DFT results

Si₂H₆(ads) → SiH₃SiH₂(ads) + H(ads) over EtCp-precovered (1.9 per nm²) Co/Si-terminated CoSi(100), cell cross-section 1.56 nm^2 | harmonic transition-state theory on rev-vdW-DF2 (remark: this method missed its lab check on clean surfaces' barriers) | log10 of the backward rate constant in s⁻¹ (300 °C, per site at unit coverages) 7.5 | log10 of the reaction probability per collision from the gas (300 °C, if the layer doesn't block it) 0.0
the reaction Al(Me-amd)I2* → AlI2* + Me-amd* on Al-terminated Ni2Al3(10-11), Me-amd: N,N'-dimethylacetamidinate | harmonic transition-state theory on RPBE//rev-vdW-DF2 (remark: only an estimate, as no saddle converged) | log10 of the backward rate constant in s⁻¹ (300 °C, per site at unit coverages) -5.6 | log10 of the reaction probability per collision from the gas (300 °C) -11.7
surface reaction NH₃* + O* ⟶ NH₂* + OH* on the Si/Ti-terminated Ti₅Si₃(0001) slab | harmonic transition-state theory on rev-vdW-DF2 (remark: this method missed its lab check on barriers; the program warned about an electronic state) | log10 of the backward rate constant in s⁻¹ (300 °C, per site at unit coverages) 3.2
the reaction SiIN(CH3)2* → SiN(CH3)2* + I* on Mo/Si-terminated tetragonal MoSi2(110) | harmonic transition-state theory on r²SCAN+rVV10//rev-vdW-DF2 (remark: the same calculation in rev-vdW-DF2 missed its lab check on barriers; the saddle has no imaginary mode on a rigid slab) | log10 of the backward rate constant in s⁻¹ (300 °C, per site at unit coverages) 11.7
reaction Ru(C2H5)Cp(CO)2* + H* → RuCp(CO)2* + C2H6* on Ru(10-15) | harmonic transition-state theory on r²SCAN+rVV10//rev-vdW-DF2 (remark: the same calculation in rev-vdW-DF2 missed its lab check on barriers; an adsorbate's ring lies on the surface, and has nearly left its metal; a much lower path may exist) | log10 of the backward rate constant in s⁻¹ (300 °C, per site at unit coverages) -21.8
H–I bond cleavage in adsorbed HI, leaving H* and I*, on Mo₅Si₃(110) with Si termination | harmonic transition-state theory on RPBE//rev-vdW-DF2 | log10 of the backward rate constant in s⁻¹ (300 °C, per site at unit coverages) -4.7 | log10 of the reaction probability per collision from the gas (300 °C) -4.6
elementary step CH₃CHCHC(CH₃)O* → CH₃CCHC(CH₃)O* + H* on the Al/Cu-terminated θ-CuAl₂(101) surface | harmonic transition-state theory on r²SCAN+rVV10//rev-vdW-DF2 (remark: the same calculation in rev-vdW-DF2 missed its lab check on barriers; the surface itself rearranges) | log10 of the backward rate constant in s⁻¹ (300 °C, per site at unit coverages) 6.1
Si₃H₈(ads) → SiH₃SiH₂(ads) + SiH₃(ads) on NiSi₂(111) (Si termination, Ni precoverage 15.6 nm⁻²), cell cross-section 1.15 nm^2 | harmonic transition-state theory on r²SCAN+rVV10//rev-vdW-DF2 (remark: the same calculation in rev-vdW-DF2 missed its lab check on clean surfaces' barriers; the barrier may be far too high, as the path may not begin at the reactant's lowest pose; the saddle is mainly another motion than the bond's breaking) | log10 of the backward rate constant in s⁻¹ (300 °C, per site at unit coverages) -3.9 | log10 of the reaction probability per collision from the gas (300 °C) 0.0
surface reaction SiH₃Cl* → SiH₂Cl* + H* over IrSi(011), Si-terminated, axes b < a < c, with a preadsorbed Cl density of 8.9 per nm², cell cross-section 1.57 nm^2 | harmonic transition-state theory on rev-vdW-DF2 (remark: this method missed its lab check on clean surfaces' barriers; the layer rearranges into a higher form than its reference, and a lower one may exist; the saddle has no imaginary mode on a rigid slab; DFT didn't follow the whole path) | log10 of the backward rate constant in s⁻¹ (300 °C, per site at unit coverages) -1.3
reaction Mo(CH2CHCH2)Cp(CO)2* → Mo(cyclo[CCHCHCHCH])(CH2CHCH2)(CO)2* + H* on Mo(110) | harmonic transition-state theory on optB88-vdW//rev-vdW-DF2 (remark: the same calculation in rev-vdW-DF2 missed its lab check on barriers; an adsorbate's ring lies on the surface, and has nearly left its metal; it probably has a faster way to split) | log10 of the backward rate constant in s⁻¹ (300 °C, per site at unit coverages) -3.1
elementary step *Si₃H₈ → *SiH₃SiH₂SiH₂ + *H on Si-terminated C54-TiSi₂(111) in the presence of 1.7 preadsorbed C₆H₆ per nm², cell cross-section 1.82 nm^2 | harmonic transition-state theory on RPBE//rev-vdW-DF2 (remark: an adsorbed state may be short-lived; the saddle is mainly another motion than the bond's breaking; may be too fast, as any rise to the separated fragments isn't counted) | log10 of the backward rate constant in s⁻¹ (300 °C, per site at unit coverages) 9.1
reaction Rh(MeCp)(chd)* → Rh(cyclo[C(CH2)CHCHCHCH])(chd)* + H* on Rh(111), chd: 1,3-cyclohexadiene | harmonic transition-state theory on r²SCAN+rVV10//rev-vdW-DF2 (remark: the same calculation in rev-vdW-DF2 missed its lab check on barriers; an adsorbate's ring lies on the surface, and has nearly left its metal; the slab's lower magnetic state isn't used) | log10 of the backward rate constant in s⁻¹ (300 °C, per site at unit coverages) -10.4
elementary step SiH₂I₂* → SiH₂I* + I* on RuSi(110) (CsCl structure, Ru/Si termination) precovered with 5.1 I nm⁻², cell cross-section 0.97 nm^2 | harmonic transition-state theory on RPBE//rev-vdW-DF2 (remark: the barrier may be too low, as DFT didn't follow the whole path) | log10 of the backward rate constant in s⁻¹ (300 °C, per site at unit coverages) 2.7 | log10 of the reaction probability per collision from the gas (300 °C, if the layer doesn't block it) -23.2
reaction H2* → 2 H* on Si-terminated Mo3Si(110) precovered with 17.7 H per nm², cell cross-section 1.35 nm^2 | harmonic transition-state theory on optB88-vdW//rev-vdW-DF2 (remark: the same calculation in rev-vdW-DF2 missed its lab check on clean surfaces' barriers; the layer rearranges into a higher form than its reference, and a lower one may exist; an adsorbed state may be short-lived; the search may have missed a lower arrangement of the layer) | log10 of the backward rate constant in s⁻¹ (300 °C, per site at unit coverages) 10.5
Ir–ring bond cleavage in adsorbed Ir(cyclo[C(CH₂)CHCHCHCH]) on Ir(100), giving Ir* and cyclo[C(CH₂)CHCHCHCH]* | harmonic transition-state theory on r²SCAN+rVV10//rev-vdW-DF2 (remark: the same calculation in rev-vdW-DF2 missed its lab check on barriers) | log10 of the backward rate constant in s⁻¹ (300 °C, per site at unit coverages) 0.6
the reaction Cu(CH3CH(CH2)CH3)* + H* → Cu* + CH3CH(CH3)CH3* on Al/Cu-terminated η2-CuAl(001) (axes b < c < a) | harmonic transition-state theory on RPBE//rev-vdW-DF2 | log10 of the backward rate constant in s⁻¹ (300 °C, per site at unit coverages) 3.4